Computed values

At the r2SCAN+SOC level, VNbMoP3 [R3, No. 146] shows a formation energy of -0.87 eV/atom.
At the DFT (r2SCAN) level, ZrTe [P-6m2] (+1.5% uniaxial strain along [11-20]) shows a min. optical phonon freq. at Γ (imag. as negative) of 196.7 cm^-1.
At the hybrid DFT (HSE06) level, InAl3BN5 [R3m, No. 160] shows an electron effective mass m* of 0.39 m0.
At the WC level, Sc2CoPd [P4/mmm, No. 123] shows a total magnetic moment per atom of 0.14 μB/atom.
According to DFT (r2SCAN), Ti3Mo3Sb2 [R32, No. 155] has a V/N of 16.7 Å³/atom.
At the DFT (r2SCAN) level, Mg2Cu3S4Te [R3m, No. 160] (-1.5% uniaxial deformation along [0001]) shows an a of 3.857 angstrom, a lattice constant c of 48.45 angstrom, a theoretical density of 3.951 g/cc, a mean nearest-neighbour distance of 2.332 angstrom, a minimum first-shell coordination distance d_min of Te of 2.722 angstrom and a maximum first-shell Te–neighbour separation r_max of 2.841 angstrom.
At the PET-OMAD-S (machine-learned potential) level, BiCuO2 [P63/mmc, No. 194] shows a K0 of 103 GPa.
According to DFT (r2SCAN), As4O7 [P-1, No. 2] has a V/N of 13.5 Å³/atom.